Simulation summary

According to SevenNet-0 (machine-learned potential), PbZn2O3 [Immm] has a formation energy of -1.2 eV/atom.
According to DFT-r2SCAN, LaTlInAsSe4 [P2/m] has a formation energy of -0.8 eV/atom.
At the DFT-r2SCAN level, TaNbC2 [P-6m2] (P = 20 GPa) (remark: without LO-TO splitting) shows a highest-frequency Γ mode without LO–TO splitting of 794 1/cm.
According to DFT-PBEsol, Zr4SnC2Sb [P-6m2] (P = 6 GPa) has a theoretical VBM–CBM gap of 0.0 eV.
According to MACE-MPA-0 (machine-learned potential), BaSrZn2 [R3m] (remark: without LO-TO splitting) has a highest-frequency Γ mode without LO–TO splitting of 124 1/cm.
At the PBE0 level, B5AlN4P2 [R3] (+1% biaxial (0001) strain at constant perpendicular cell length) shows a theoretical direct band gap of 4.225 eV.
At the DFT-PBEsol level, EuAg2GeSi [I4mm] shows a calculated density of 8.086 g/cc, a ⟨d_NN⟩ of 2.606 angstrom, a lattice parameter a of 4.252 angstrom, a lattice parameter c of 10.64 angstrom and an average nearest-neighbor distance at the 16-coordinate Eu site of 3.318 angstrom.
At the PET-OMat-S (machine-learned potential) level, Ca2LaInS4 [P2/m] (+2.4% biaxial (001) strain at constant perpendicular cell length) shows an E(ε) − E(0) of 10.16 meV atom⁻¹ and an average in-plane stress (σ_xx + σ_yy)/2 (tensile > 0) of 2.508 GPa.
At the DFT-r2SCAN level, In4GaP4As [R3m] shows a formation energy of -0.4 eV/atom.
According to MACE-MPA-0 (machine-learned potential), Mn5Pt2PdNi2 [P4/mmm] has a G_Hill of 52.89 GPa, a Hill-averaged Young's modulus of 143.8 GPa, a stiffness matrix element C11 of 214.7 GPa, a stiffness matrix element C12 of 128.0 GPa, a stiffness matrix element C13 of 164.5 GPa and a stiffness matrix element C33 of 187.3 GPa.
According to DFT-PBEsol, Zn2Ge2PAs3 [P1] has an atomic volume of 22 Å3/atom.
According to r2SCAN-L, Ti3Co2Au3 [P-62m] (remark: doubtful: it includes the strain energy of another functional's geometry) has a formation energy of -0.4 eV/atom.
At the HSE12 level, Fe2Si [P-3m1] (ε_[0001] = +0.8%, uniaxial) shows a net magnetization of 1.6 μB/atom.
According to AM05, Fe3PtNi4 [Pmmm] has a theoretical VBM–CBM gap of 0.0 eV.
According to DFT-r2SCAN, HfTi2W2N5 [R3m] has a formation energy of -1.1 eV/atom.
According to DFT (LDA), InAl2As3 [Imm2] ([001] axis strained by +2%, remaining dimensions unchanged) has an electron effective mass of 0.07 m0.
At the SCAN0 level, Rb2CaMgSb2 [P-4m2] (+1% uniaxial strain along [001], other dimensions held) shows a theoretical VBM–CBM gap of 2.6 eV.
At the DFT-PBEsol level, SnGeSeTe [R-3m] (ordering with R-3m symmetry, 25% of pairs unlike) shows an electronic density of states near the Fermi level (within about 0.4 eV) of 0.109 states/eV per atom.
At the vdW-DF2 level, BiSb3As4S4 [Cm] shows a formation energy of -0.2 eV/atom.
At the DFT-HSE06 level, CrB-type ScSi (ε_biax = +1% in the (100) plane) shows an electronic density of states near the Fermi level (within about 0.2 eV) of 0.383 states/eV per atom and an average Fermi velocity of 6.151 10⁵ m/s.
At the DFT-PBEsol level, Ba4AgAu2Bi [R3m] (R3m order with 25% unlike pairs) shows a theoretical VBM–CBM gap of 0.0 eV.
At the DFT-r2SCAN level, Pb2Cd2SSe3 [Cm] (P = 1.5 GPa) shows a m_h* (harmonic average over directions) of 0.487 m0.
According to PET-OMat-S (machine-learned potential), Ni2TaAl [P4/mmm] has a bulk elastic modulus of 180 GPa.
According to PBE0, Hg6S4SeTe [P3m1] ([11-20] axis strained by -3%, remaining dimensions unchanged) (remark: doubtful) has a theoretical direct band gap of 0.777 eV.
According to SOGGA11, PbGe2SeTe2 [I4/mmm] has an electron effective mass of 0.11 m0.
At the DFT-PBEsol level, Pu2Co [P-62m] (+3.6% biaxial strain in the (0001) plane, other dimensions held) (remark: doubtful) shows a ⟨d_NN⟩ of 2.769 angstrom, a minimum first-shell distance around Pu of 2.669 angstrom and a first-shell Pu bond distance (max.) of 3.775 angstrom.
At the DFT-PBEsol level, Ba4NiBiO8 [Cmmm] shows an atomic volume of 16 Å3/atom.
According to rSCAN, Co4Ni3Pd [P-6m2] has an electronic density of states near the Fermi level (within about 0.2 eV) of 0.918 states/eV per atom, a spin polarisation in the vicinity of the Fermi level of -71.90 % and a largest local magnetic moment (spin contribution) of 1.942 μB.
According to LAK, V2WN3 [P3] (ε_biax = +1% in the (0001) plane) has an electronic density of states near the Fermi level (within about 0.4 eV) of 0.609 states/eV per atom.
According to GLLB-SC, Cd2Zn2TeS3 [Cm] has a m_h* (harmonic average over directions) of 0.316 m0.
At the DFT-r2SCAN level, Hf5C4N [Immm] shows a formation energy of -1.3 eV/atom.
According to DFT (LDA), MgCdZn2O4 [R3m] has an electron effective mass of 0.15 m0.